Calculated properties

## amorphous HfO2 with 6.7 OH per nm², tetrakis(dimethylamido)hafnium adsorbed on a full inhibitor layer of dichlorodimethylsilane (bound by SiMe2Cl2 + H* → SiC2H6Cl* + HCl; 3.3 per nm²), less one molecule per cell,, 1.19 nm² cell
transition-state theory on r2SCAN+rVV10 results
remark: not checked against measurements; one patch of a glass that a learned potential made; with estimated vibrations
activation energy of non-dissociative desorption at 250 °C (Arrhenius): 0.64 eV
lg(A/s⁻¹) for desorption of the undissociated molecule, T = 250 °C: 19.1
decadic logarithm of the molecular desorption rate constant in s⁻¹ at 150 °C: 11.4
decadic logarithm of the molecular desorption rate constant in s⁻¹ at 250 °C: 12.9

## bare TiN(100) slab, reaction Mo(CO)6 → Mo(CO)5* + CO* at a full inhibitor layer of acetylacetone (enol) (bound by Hacac → C5H7O2* + ½ H2; 3.4 per nm²), less one molecule per cell,, 1.78 nm² cell
rev-vdW-DF2//r2SCAN+rVV10 results
remark: not checked against measurements
energy of the adsorbed products relative to the separated reactants: 0.21 eV

## bare Ru(0001) surface, reaction C2H5S* → C2H5* + S* at a full inhibitor layer of diethyl disulfide (bound by Et2S2 → 2 C2H5S*; 2.5 per nm²), 1.57 nm² cell
transition-state theory on optB88-vdW//r2SCAN+rVV10 results
remark: r2SCAN+rVV10 missed its lab check on layers' densities and losses; with estimated vibrations
Arrhenius activation energy of the forward reaction at 250 °C: 0.49 eV
log10 of the forward rate coefficient in s⁻¹ at 250 °C: 8.5
log10 of the site-normalized forward reaction rate in s⁻¹ at 250 °C, treating the reaction as irreversible: 8.5

## OH-terminated amorphous SiO<sub>2</sub> (4.1 OH nm⁻²), reaction O-H* + Ru(EtCp)2 → O-Ru(EtCp)* + EtCpH (Ru(EtCp)2 = bis(ethylcyclopentadienyl)ruthenium) at a full inhibitor layer of benzoic acid (bound by PhCOOH + OH* → C7H5O2* + H2O; 3.4 per nm²), less one molecule per cell,, 1.45 nm² cell
r2SCAN+rVV10 results
remark: one patch of a glass that a learned potential made; the slab has a lower form
d(H–C) of the reacting pair at the TS: 1.32 Å
d(Ru–O) of the reacting pair at the TS: 2.27 Å
d(O–H) of the reacting pair at the TS: 1.25 Å
reacting ruthenium–carbon distance at the transition state, shortest of 5: 2.10 Å
reacting ruthenium–carbon distance at the transition state, longest of 5: 2.89 Å

## bare W(110) surface, MoCl5 adsorbed on a full inhibitor layer of (dimethylamino)dimethyl(3,3,3-trifluoropropyl)silane (bound by SiMe2(C2H4CF3)(NMe2) → SiC6H13NF3* + CH3*; 1.3 per nm²), 1.48 nm² cell
transition-state theory on optB88-vdW//r2SCAN+rVV10 results
remark: not checked against measurements; the inhibitors move aside, over an unknown barrier; with estimated vibrations
activation energy of non-dissociative desorption at 400 °C (Arrhenius): 5.17 eV
decadic logarithm of the molecular desorption rate constant in s⁻¹ at 250 °C: -31.1
decadic logarithm of the molecular desorption rate constant in s⁻¹ at 400 °C: -20.0
decadic logarithm of the molecular desorption rate constant in s⁻¹ at 550 °C: -13.0